Calculated properties

Crystal, Space group, System, Theory, Remark, Result
gaseous LaCp2(SH)⁺, -, "doublet, cation of: bis(cyclopentadienyl)(sulfanyl)lanthanum", ωB97X-D3(BJ), -, Hirshfeld partial charge on lanthanum 0.79 e; least positive Hirshfeld charge on one cyclopentadienyl ligand -0.01 e; most positive Hirshfeld charge on one cyclopentadienyl ligand 0.15 e; net Hirshfeld charge on the hydrosulfide ligand 0.07 e; Hirshfeld atomic spin population of lanthanum 0.02; lowest Hirshfeld spin population on one cyclopentadienyl ligand 0.00
"initially bare Si(111), with adatoms and rest atoms (2×2), after adsorbing 3.9 Br per nm²", -, "reaction Br(g) → Br(surface), 1.53 nm² cell", HSE06//r2SCAN+rVV10, r2SCAN+rVV10 missed its lab check on metals, mean energy change of the reaction on going from zero to this coverage -3.45 eV
InAlP2 in the P-4m2 structure with 6.25% substitution of In by C (6.8×10²⁰ cm⁻³), -, "ordered alloy host, neutral dopants in a periodic supercell, lattice fixed at undoped r2SCAN values, C_s site, without spin-orbit coupling", DFT (r2SCAN), "not checked against measurements; another form is close in energy, and other methods may prefer it", "dopant-induced shift ΔE of the lowest-lying sublevel of the majority-spin valence-band edge -0.029 eV; share of the majority-spin VBM spectral weight carried by the lowest split level 44 %; doping-induced energy shift of the second-lowest VBM sublevel, majority spin 0.082 eV; 2nd-lowest E_v sublevel spectral weight (majority spin) 28 %; change in energy on doping of the third-lowest level split from the valence band edge, majority spin 0.411 eV; share of spectral weight in the third-lowest sublevel of the split VBM, majority spin 11 %"
Mg_i in amorphous ZrO2, -, Fermi level in the centre of the gap, HSE06 on r2SCAN geometries, not checked against measurements; a learned potential made the glass, thermodynamically stable charge state 2 e
3C-SiC, -, "substitutional Mg impurity at the Si site (Mg_Si), 3C polytype, charge 0, spin 1, about C3v symmetry, nucleus: Si with 4 C at 1.89 Å, 3.43 Å from the atom with the most spin, mean of 3 alike", DD-PBE0 on HSE06 geometries, the isotropic part lacks core polarization, ²⁹Si a_iso 1.87 MHz; ²⁹Si dipolar hyperfine coupling T (A∥ = a_iso + 2T) -0.13 MHz
"Sb-doped GaN (P63mc, 6.25% of N sites substituted, 2.7×10²¹ cm⁻³)", -, "periodic dopants in charge state q = 0, undoped lattice parameters from r2SCAN, w/o SOC", TASK on r2SCAN geometries, not checked against measurements, doping-induced conduction band edge shift (aligned at the host cores) -0.145 eV; unfolded spectral weight of the conduction band minimum 76 %; Sb share of the CB edge 0.7 %
Ti5Si3, "P63/mcm, No. 193", "interstitial N (N_i), most stable position, N coordination: 6 Ti, N source: N2(g)", DFT (r2SCAN), not checked against measurements, solution energy without ZPE correction -3.88 eV; dissolution energy including zero-point vibrational energy -3.88 eV
first reaction intermediate for OH⁻(aq) cleaving the Si-Si bond of Si(OH)3-SiH2SiH3 (a silicon cluster model), -, "3 further explicit waters, etchant at 1 mol/L, associative path; at this point: adduct", ωB97M-V/SMD//B3LYP-D4, -, WBI(Si–Si_leaving) 0.83; IAO-derived charge of the silicon center 1.55 e; charge of the departing Si atom in the intrinsic atomic orbital basis 0.06 e
hexagonal GaN, -, "P-Ga pair (P_N–Ga_i), ground-state structure at each charge state q", hybrid DFT (HSE06), not checked against measurements, "minimum principal component of the elastic dipole tensor, charge state +3, Fermi level at the valence band maximum (positive for expansion) 30.7 eV; middle eigenvalue of the elastic dipole tensor, charge state +3, E_F at the valence band maximum (positive for lattice expansion) 38.0 eV; largest principal value of the elastic dipole tensor in charge state +3 with the Fermi level at the VBM (positive for lattice expansion) 38.8 eV"
ordered AlSb0.75As0.25, "P-43m, No. 215", "substitutional P impurity at the Al site (P_Al), alloy with ordered site occupancies", hybrid DFT (HSE06), "spin-orbit coupling matters here, and is left out; a charge may not be stable", (2+/1+) CTL above the VBM 0.29 eV; (2+/1+) CTL below the CBM 1.14 eV
the gas-phase dissociative ionization e⁻ + ScCl2(SMe) → ScCl2 + SMe⁺ (rearranged) + 2 e⁻, -, -, r2SCAN-D4//ωB97X-D3(BJ), not checked against measurements, minimum energy thermochemically required for the reaction at 0 K 11.74 eV
clean diamond(100) in the symmetric-dimer (2×1) structure, -, "O atom (in C5H7O2; bonded to 2 C) of reacted acetylacetone (enol) (split into C5H7O2 (on C) and H (on C)), adsorption density 0.99 nm⁻²", HSE06 ΔSCF on r2SCAN+rVV10 geometries, not checked against measurements; other products may be lower, shift in oxygen 1s binding energy from that of oxygen bonded to carbon in acetylacetone vapor 0.23 eV
CH3OH(a) → CH2OH(a) + H(a) on Rh(111) precovered with 1.3 hexafluoroacetylacetonato ligands/nm², -, "1.57 nm² cell, hfac: hexafluoroacetylacetonate", optB88-vdW//rev-vdW-DF2, the same calculation in rev-vdW-DF2 missed its lab check on clean surfaces' barriers; any barrier to entering the layer is left out, "transition-state level on the energy profile, with the gas-phase reactant as zero -0.35 eV"
antipolar o-Hf0.5Zr0.5O2 (Pbca) with 3.12% anion-site N doping compensated by V_O on 1.56% of O sites, -, "in-plane lattice fixed to the polar phase's (111) plane at 0% biaxial strain, most stable orientation of this phase, one Hf16Zr16O61N2 special quasirandom structure", DFT (r2SCAN), not checked against measurements, energy relative to the polar o-phase (Pca2_1) film -8.8 meV per formula unit
pristine AlN(10-10), -, "surface Al atom (bonded to 3 N, and to I of the adsorbate; level with the adsorbate-free surface's top heavy atom) beside intact adsorbed SiH2I2, adsorption density 1.08 nm⁻²", HSE06 ΔSCF on r2SCAN+rVV10 geometries, "its lab check passed, but had no case like this; at best metastable, as a reacted form is lower", Al 2p3/2 BE shift from the substrate signal 0.46 eV
adsorbed Cu monomer at a type-B step (triangular microfacet) on Ag(111), -, -, transition-state theory on r2SCAN+rVV10, this method missed its lab check on barriers, k_edge per path for hopping along the step foot (T = 25 °C) 1.2e+07 s⁻¹; k_edge per path for hopping along the step foot (T = 100 °C) 1.4e+08 s⁻¹; k_edge per path for hopping along the step foot (T = 250 °C) 2.2e+09 s⁻¹; k_edge per path for hopping along the step foot (T = 400 °C) 1e+10 s⁻¹